1. process Ta(O)H2(g) + e⁻ → TaH2(g) + O⁺(g) + 2e⁻: r²SCAN-D4//ωB97X-D3(BJ) (remark: not checked against measurements; a ground state's spin is unsure) minimum energy thermochemically required for the reaction at 0 K 22.29 eV
2. antipolar orthorhombic (Pbca) Hf0.5Zr0.5O2 with Ge on 6.25% of the cation sites, clamped to the polar phase's (001) plane at -2% biaxial strain, in its own lowest orientation, one quasi-random Hf15Zr15Ge2O64 cell: HSE06 on r²SCAN+rVV10 geometries (remark: not checked against measurements) calculated bandgap energy (counting any defect levels) 5.2 eV